- K5ScO4 (Pmmn): r²SCAN distance between the nearest scandium and oxygen atoms 2.01 Å, distance between the nearest potassium and oxygen atoms 2.65 Å
- Co2Ga3 (P-3m1): r²SCAN distance between the nearest cobalt and gallium atoms 2.40 Å
- Zr3IrPt2Zn3 (P-62m): r²SCAN distance between the nearest iridium and zinc atoms 2.61 Å, distance between the nearest platinum and zinc atoms 2.66 Å, distance between the nearest zirconium and iridium atoms 2.81 Å
- B2Co5Hf2Zn (P4/mbm, no. 127): r²SCAN distance between the nearest cobalt and boron atoms 2.08 Å, distance between the nearest hafnium and boron atoms 2.49 Å, distance between the nearest cobalt and zinc atoms 2.52 Å